Calculated properties

When a C atom (in C2H5O; bonded to 2 H, O and C) of reacted EtOH (split into C2H5O (on Hf) and H (on O)) on clean amorphous HfO2 (adsorbate coverage of 0.84 per nm²) is calculated with r2SCAN ΔSCF on r2SCAN+rVV10 geometries (remark: not checked against measurements; one small patch, and a learned potential made the glass; other products may be lower), the C 1s binding energy shift relative to the C bonded to 2 H, O and C in ethanol vapor is -0.70 eV, the initial-state part of the C 1s shift (relative to C bonded to 2 H, O and C in gaseous EtOH) is 0.72 eV and the final-state (screening) part of the C 1s shift (relative to C bonded to 2 H, O and C in gaseous EtOH) is -1.42 eV.
We ran RPBE on r2SCAN geometries on a substitutional Pt impurity at the C site (PtC) in W2C (P-31m) (lowest-energy inequivalent site, rich limits bounded by the elemental phases or spontaneous vacancy formation, competing compounds not considered) (remark: not checked against measurements) and found that its solution energy of Pt under W-rich conditions, relative to bulk Pt is 4.56 eV and its solution energy of Pt under C-rich conditions, relative to bulk Pt is 4.66 eV.
When the reaction O(surface) + Br2(g) → 2 Br(surface) + 1/2 O2(g) on initially bare (110)-oriented rutile SnO2 after replacement of 1.6 × 10¹⁴ O atoms/cm² with 2 Br per atom removed (1.29 nm^2 surface supercell) is calculated with rev-vdW-DF2//r2SCAN+rVV10 (remark: not checked against measurements; sensitive to the slab's thickness), the mean ΔE_rxn from zero up to this coverage is -0.70 eV.
When cyclo[CH(SiI2)CHCHCHCH]/tetragonal MoSi2(110), Mo/Si termination is calculated with RPBE//rev-vdW-DF2 (remark: the same calculation in rev-vdW-DF2 missed its lab check; some starts fell apart, so it may be short-lived), the ΔE_form (ref. HI(g), SiH4(g), CH4(g), H2(g)) is 4.07 eV.
When the transition state in the aqueous cleavage of the Ga-O bond of Ga(OH)2(H2O)-OZn(OH)(H2O)2 (a cluster model of an oxide of In, Ga, Zn or Sn, such as IGZO or ITO) by water (3 further explicit waters, in pure water, hydrolysis; at this point: Ga-O breaks) is calculated with ωB97M-V/SMD//B3LYP-D4, the Wiberg bond index (WBI) for the Ga-O bond to the departing group is 0.12.
When a near-interface O_i at the GaN(0001)/HfO2 interface (1.0 Å into the amorphous HfO2 from interface 1, the Ga face, (0001), of GaN against HfO2, bonded to 2 Ga + 1 N at charge +2, bonded to 1 Ga + 2 Hf at charge -2, Fermi level at the VBM of GaN, against O2 molecules) is calculated with r2SCAN (remark: one site in one model; the defect moves or rebonds away from this site; not checked against measurements), the E_form(q = 0) is 0.59 eV.
We ran a mean-field microkinetic model on RPBE//rev-vdW-DF2 (worse than guessing on published processes) on thermal NiAl ALD on Al-terminated NiAl(100) with Ni(iPr2DAD)2 as the nickel source and AlH(CH3)2 as the subsequent co-reactant (doses: 10 Pa for 2 s then 100 Pa for 10 s, with 5 s purges, iPr-dad: 1,4-diisopropyl-1,4-diazabutadiene) (remark: this model missed its lab check; the model has no sink for the precursor's carbon, so any that stays limits growth; the cycles deposit an excess of the co-reactant's metal, with solid C favoured; the co-reactant alone keeps depositing its own metal) and found that its net growth per cycle (GPC) of Al at 200 °C is 65 atoms/nm², its net growth per cycle (GPC) of Ni at 200 °C is 0.00 atoms/nm², its net growth per cycle (GPC) of Al at 300 °C is 6200 atoms/nm², its net growth per cycle (GPC) of Ni at 300 °C is 0.00 atoms/nm², its net growth per cycle (GPC) of Al at 400 °C is 64000 atoms/nm² and its net growth per cycle (GPC) of Ni at 400 °C is 0.00 atoms/nm².
When a C atom (in CF2; bonded to 2 F, and to N and Si of the surface) of reacted CF2 (inserted into a surface Si-N bond) on amorphous Si2N2O with 1.7 NH2, 3.4 OH and 3.4 NH per nm² (coverage 0.85 per nm²) is calculated with HSE06 ΔSCF on r2SCAN+rVV10 geometries (remark: its lab check passed, but had no case like this; one small patch, and a learned potential made the glass; the surface is metastable, as it has a lower form; other products may be lower), the binding energy Eb of the carbon 1s level with respect to the vacuum level of the surface without adsorbates (calibrated to one measured line) is 294.23 eV.
We ran ωB97X-D3(BJ) on the initial complex formed between ZrCl4 and PH3 in the gas phase before protolytic cleavage to Zr(PH2)Cl3 and HCl (S = 0) and found that its d(Zr–Cl) for the bond broken by the reaction is 2.35 Å, its Mayer bond order for the zirconium–chlorine bond that undergoes cleavage in the reaction is 1.05, its d(H–P) for the bond broken by the reaction is 1.41 Å, its Mayer bond order for the hydrogen–phosphorus bond that undergoes cleavage in the reaction is 0.95, its d(Zr–P) for the bond formed by the reaction is 2.80 Å and its Zr-P Mayer bond order (bond formed by the reaction) is 0.45.
We ran PBEsol on Pd migration by the interstitial mechanism in anatase TiO2 (I41/amd) (path: the lowest for long-range travel, charge +2) (remark: not checked against measurements) and found that its Em is 1.27 eV, its activation volume for migration (positive when the barrier increases with pressure) is 3.8 Å³, its ∂Em/∂ε_biax in the (001) plane, tensile strain positive is 11 meV/%, its (∂Em/∂ε)_min over orientations, uniaxial stress along [100], tension positive is -59 meV/% and its maximum strain derivative of the migration barrier over orientations, uniaxial stress along [100] (tensile strain positive) is 68 meV/%.
When rock-salt CaO with 4 Be for Ca in 16 formula units (one quasi-random cell, stress-free) is calculated with LDA (remark: not checked against measurements), the ΔE vs. 0.75 rocksalt CaO + 0.25 wurtzite BeO is 313.6 meV per formula unit.
When a Ge dangling bond (backed by two Ge and one Si) with added OH near the interface of SiO2 on relaxed Si0.25Ge0.75(001) (located in Si0.25Ge0.75, interface 2 at a distance of 0.5 Å) is calculated with HISS (remark: one site in one model; the site was built around H, so may be tight; a lower structure may be missing; not checked against measurements), the energy released on binding a free OH radical (positive if bound), charge 0 throughout is 3.75 eV, the OH binding energy (positive = bound), free-radical reference, Fermi level at the top of the Si0.25Ge0.75 valence band is 3.75 eV, the Eb (>0 bound, free OH radical reference) at midgap EF of Si0.25Ge0.75 is 3.75 eV and the binding energy (bound if positive) w.r.t. the free OH radical, n-type limit with EF at the CBM of Si0.25Ge0.75 is 3.27 eV.